Simulation summary

When CaNa₄P₂ in R3̄m is calculated with HSE, the calculated least direct gap is 1.62 eV.

We ran r²SCAN on Lu₇P₃S₆ in P3̄1m (treated as non-magnetic) and found that its volume is 22.9 Å³ per atom.

We ran r²SCAN on Fe₄K₃S₆ in C2/m and found that its magnetic moment is 0.00 μB per atom.

When ZrMgSe₂ in P6₃/mmc is calculated with r²SCAN, the density is 5.60 g/cm³, the energy above competing phases is 82 meV/atom and the cohesive energy is 4.55 eV/atom.

We ran r²SCAN on TaCuK₂S₄ in Fddd and found that its density is 3.52 g/cm³, its energy above competing phases is -4 meV/atom and its cohesive energy is 4.43 eV/atom.

When VNa₂S₂F in P3̄m1 is calculated with r²SCAN, the formation energy is -1.85 eV per atom.

We ran r²SCAN on Al₃Zr₄ in P6/mmm and found that its shear modulus is 87 GPa and its Young's modulus is 207 GPa.

We ran r²SCAN on Ni₃CoGe₃Sb in Pm and found that its formation energy is -0.17 eV per atom.